{"compound": "half-Heusler TaFeSb", "space_group": "F-43m", "method": "r2SCAN", "strongest Raman line [cm-1]": 182, "strongest Raman line percent of area": 79, "strongest Raman line efficiency [×10⁻⁹ per cm per sr]": 6500, "total Raman efficiency [×10⁻⁹ per cm per sr]": 8300, "mean electronic permittivity": 19.40}
{"compound": "InS", "space_group": "P63/mmc", "system": "electrons", "method": "HSE06 + SOC", "highest power factor over relaxation time (with a coefficient of at least 100 microvolt per K, 300 K) [×10¹⁰ W/(m K² s)]": 1.7, "highest power factor over relaxation time (with a coefficient of at least 100 microvolt per K, 600 K) [×10¹⁰ W/(m K² s)]": 4.9}
{"compound": "olivine-type CaYGaO4", "space_group": "#62", "method": "r2SCAN", "electronic permittivity": 3.42, "ionic permittivity": 7.18, "refractive index": 1.85, "birefringence": 0.003, "reflectance below the gap": 0.089, "electronic polarisability [Å³ per formula unit]": 10.5}
{"compound": "half-Heusler TaRuSb", "method": "r2SCAN", "rms displacement along one axis at 298 K (Ta) [Å]": 0.057, "rms displacement along one axis at 298 K (Ru) [Å]": 0.057, "rms displacement along one axis at 298 K (Sb) [Å]": 0.061}
{"compound": "strontium gallium tantalum oxide (Sr4GaTaO8)", "space_group": "#65", "method": "r2SCAN", "rms displacement at 298 K (Ta, a) [Å]": 0.052, "rms displacement at 298 K (Ta, b) [Å]": 0.062, "rms displacement at 298 K (Ta, c) [Å]": 0.052, "rms displacement at 298 K (O, a) [Å]": 0.095, "rms displacement at 298 K (O, b) [Å]": 0.086, "rms displacement at 298 K (O, c) [Å]": 0.095}
{"compound": "BaSi2O5", "space_group": "#15", "system": "electron carriers", "method": "r2SCAN + SOC", "Seebeck coefficient at 600 K (doping 1e+18 per cm³) [μV/K]": -491, "Seebeck coefficient at 600 K (doping 1e+19 per cm³) [μV/K]": -295, "Seebeck coefficient at 600 K (doping 1e+20 per cm³) [μV/K]": -122}
{"compound": "samarium copper oxide (SmCuO2)", "space_group": "#166", "system": "temperature: 600 K", "method": "r2SCAN", "median free path (heat carriers) [nm]": 33, "median speed (heat carriers) [km/s]": 2.9, "median lifetime (heat carriers) [ps]": 10}
{"compound": "zirconium tin oxide (ZrSnO4)", "space_group": "#65", "system": "hole-type charge carriers", "method": "r2SCAN + SOC", "highest power factor over relaxation time (300 K) [×10¹⁰ W/(m K² s)]": 5.4, "highest power factor over relaxation time (600 K) [×10¹⁰ W/(m K² s)]": 15, "highest power factor over relaxation time (900 K) [×10¹⁰ W/(m K² s)]": 28}
{"compound": "intermetallic FePd2", "space_group": "#139", "method": "PBEsol", "electron phonon coupling lambda (carriers by spin, minority)": 0.44, "transport electron phonon coupling (carriers by spin, minority)": 0.46}
{"compound": "SrSnSeS", "space_group": "#25", "method": "r2SCAN + SOC", "remark": "The undoped crystal's own electrons and holes change the coefficient by 10 μV/K or more up to 10¹⁸ per cm³ at 600 K and up to 10¹⁹ at 900 K, and the second set's often at heavier doping and lower temperature too. Those values hang on the gap, and on giving electrons and holes the same relaxation time. r2SCAN usually makes a gap too narrow. HSE06 gives these bands a gap of 0.47 eV", "undoped conductivity over relaxation time (c, 300 K) [×10¹⁸ per Ω m s]": 0.0021, "undoped conductivity over relaxation time (c, 600 K) [×10¹⁸ per Ω m s]": 0.12, "undoped conductivity over relaxation time (c, 900 K) [×10¹⁸ per Ω m s]": 0.61}
{"compound": "lead actinium gallium oxide (PbAc3Ga5O14)", "space_group": "#150", "system": "temperature: 600 K", "method": "r2SCAN", "median free path (heat carriers) [nm]": 2.8, "median speed (heat carriers) [km/s]": 1.9, "median lifetime (heat carriers) [ps]": 1.5}
{"compound": "HoHO", "space_group": "#216", "system": "electron carriers", "method": "r2SCAN + SOC", "highest power factor over relaxation time (300 K) [×10¹⁰ W/(m K² s)]": 23, "highest power factor over relaxation time (600 K) [×10¹⁰ W/(m K² s)]": 74, "highest power factor over relaxation time (900 K) [×10¹⁰ W/(m K² s)]": 130}
{"compound": "Sr2(CN2)Cl2", "space_group": "C2/m", "method": "r2SCAN", "highest phonon frequency [cm-1]": 2113, "highest longitudinal phonon frequency at gamma [cm-1]": 2113, "mean phonon frequency [cm-1]": 360, "Debye temperature of the mean phonon frequency [K]": 691, "widest phonon gap [cm-1]": 732, "zero point energy [meV/atom]": 67.0}
{"compound": "CoGeS", "space_group": "P21/c", "method": "HSE06 + SOC", "undoped Seebeck coefficient (best conducting, 300 K) [μV/K]": 197, "undoped Seebeck coefficient (best conducting, 600 K) [μV/K]": 99, "undoped Seebeck coefficient (best conducting, 900 K) [μV/K]": 91, "undoped Seebeck coefficient (second, 300 K) [μV/K]": 181, "undoped Seebeck coefficient (second, 600 K) [μV/K]": 190, "undoped Seebeck coefficient (second, 900 K) [μV/K]": 145}
{"compound": "B2AsP", "space_group": "#122", "method": "r2SCAN", "remark": "signs depend on the cell's orientation", "piezoelectric strain coefficient (d14) [pC/N]": 0.9, "piezoelectric strain coefficient (d36) [pC/N]": 0.9}
{"compound": "intermetallic TaRh2Zn", "space_group": "#139", "method": "PBEsol + SOC", "resistivity at 300 K [μΩ cm]": 12.0}